DFT results

## Mo7V (space group No. 123), Ta substitutional on vanadium, on 1 of 4 sublattice sites
r²SCAN results
lattice parameter along the a axis: 4.438 Å
cell length c: 6.280 Å
average bond length at the dopant site (8 nearest neighbors): 2.745 Å
ΔV_atom/V_atom: 0.945 %

## ordered W2.5Mo0.5Al (space group No. 115), Ge substitutional on Al, on 1 of 8 sublattice sites
r²SCAN results
lattice parameter along the a axis: 4.976 Å
cell length c: 4.947 Å
average bond length at the dopant site (12 nearest neighbors): 2.780 Å
ΔV_atom/V_atom: -0.092 %